| Compound | Space group | Case | Method | ¹³C hyperfine A-tensor eigenvalue closest to zero [MHz] | Intermediate-magnitude principal value of the ¹³C hyperfine tensor [MHz] | ¹³C hyperfine tensor eigenvalue with the largest absolute value [MHz] | Core contribution to A_iso(¹³C) [MHz] |
|---|---|---|---|---|---|---|---|
| 3C-silicon carbide | F-43m | O_C-V_Si, 3C polytype, charge 0, spin 1, about C3v symmetry, nucleus: C with 4 Si at 1.88 to 1.91 Å, 2.98 Å from the atom with the most spin, mean of 3 alike | HSE06 | 4.06 | 4.13 | 8.27 | -1.30 |
| diamond (carbon) | - | Cu_C center, charge 0, spin 3/2, about Td symmetry, nucleus: C with 4 C at 1.50 to 1.55 Å, 2.56 Å from the atom with the most spin, mean of 12 alike | HSE06 | -1.92 | -4.16 | -4.91 | 0.06 |
| diamond cubic Si | Fd-3m | C on Si's site next to interstitial N, charge 0, spin 1/2, about C1 symmetry, nucleus: C with 4 Si at 1.91 to 2.01 Å, part of the defect, 1.91 Å from the atom with the most spin | HSE06 | 28.9 | 29.4 | 36.7 | -1.09 |
| quartz (silicon dioxide) | P3221 | C_Si-Ga_Si, charge 0, spin 1/2, about C1 symmetry, nucleus: C with 3 O at 1.23 to 1.31 Å, part of the defect, 2.56 Å from the atom with the most spin | HSE06 | -0.88 | -1.06 | 1.90 | 0.01 |